Calculated properties

[rev-vdW-DF2] yttrium oxide bromide (YOBr) in #59: formation energy per atom = -3.0 eV atom⁻¹
[vdW-DF-cx] matlockite-type barium hydride chloride: formation energy per atom = -1.8 eV atom⁻¹